When Mg2GeO4 (P-3m1) is calculated with PBEsol, the static dielectric constant ε<sub>0</sub> is 8.4. We ran r2SCAN on tetragonal Ba<sub>2</sub>HfZrN<sub>4</sub> (barium hafnium zirconium nitride) (I-4, tetragonal) and found that its static dielectric constant ε<sub>0</sub> is 16.2.